{"compound": "c-diindium trioxide", "system": "Mg at the In position adjacent to a missing In atom", "method": "HSE06", "remark": "Mg_In–v_In(-4) may not be converged", "M_tot (q = -4) [μ_B]": 0}